Computed values

trigonal NaTi2N3 (space group P-3m1, trigonal); DFT-PBEsol; heat of formation: -1.39 eV per atom
Ba2HgWO6 (space group Fm-3m); DFT-HSE06; net magnetization: 0.00 μB/atom
cubic Nd3PaN4 (space group Pm-3m, cubic); r²SCAN+rVV10; volumetric mass density: 9.18 g/cc; E_hull (compound itself excluded from the hull): 127 meV per atom; density of states at the Fermi level: 0.48 per eV per atom
rhombohedral KAcO2 (space group R-3m, rhombohedral); DFT-HSE06; net magnetization: 0.00 μB/atom
LiNbWO6 (space group P-421m); DFT-r2SCAN (remark: without LO-TO splitting); highest-frequency Γ mode without LO–TO splitting: 975 1/cm
ZrOSCl6 (space group P-1); r²SCAN+rVV10; volumetric mass density: 2.56 g/cc; E_hull (compound itself excluded from the hull): 6 meV per atom; atomisation energy per atom: 3.72 eV per atom
rhombohedral Ni2MnFeO6 (space group R3, rhombohedral); r²SCAN+U; net magnetization: 0.70 μB/atom
cubic BeAl2Se4 (space group Fd-3m, cubic); G0W0 with spin-orbit coupling; theoretical energy gap: 2.73 eV
orthorhombic Co2AlB2 (space group Cmmm, orthorhombic), wavelength: 450, thickness: 10; DFT-PBEsol; C*: 4; total solar absorptance of a smooth, flat surface: 50 %; visible light transmittance of a film 10 nm thick: 39 %; energy width of the hyperbolic regime: 0.00 eV; absolute reflectance anisotropy between polarizations at 450 nm: 2 points
BaScPt2Bi2 (space group P3m1); r²SCAN+rVV10; volume per atom: 27.0 Å3/atom
monoclinic Cr2S3 (space group C2/m, monoclinic); r²SCAN+rVV10; volumetric mass density: 3.83 g/cc; atomisation energy per atom: 4.36 eV per atom [expt.: Cr2S3 (phase not stated): cohesive energy 4.05 eV per atom (heats of formation); Cr2S3 (rhombohedral, R-3): density 3.92 g/cm³ (theoretical density)]
YPtP (space group P-6m2), element: Pt; r²SCAN, with a core hole; mean EB(Pt 4f7/2) with the core hole included: 72.21 eV; maximum Pt 4f7/2 BE difference between sites: 0.00 eV
CsTl7(TeO3)4 (space group P1); a fit to the RPA's screening (on r²SCAN's bands); inverse screening length: 1.22 Å⁻¹
tetragonal Ba3CaTi4O12 (space group P4mm, tetragonal); DFT-r2SCAN; E_hull (compound itself excluded from the hull): 20 meV per atom
monoclinic CsSb3Te2 (space group Cm, monoclinic); r²SCAN+rVV10 with independent particles and HSE06's gap; IPA optical dielectric constant: 21.31; polarization-dependent absorption edge shift: 0.09 eV; theoretical maximum solar cell efficiency for a film 30 nm thick: 16.4 %; α(589 nm): 58.01 per μm
hexagonal ZrIrSn (space group P-62m, hexagonal), wavelength: 633, thickness: 10; r²SCAN+rVV10, from the optical spectrum; free-carrier plasma energy: 2.84 eV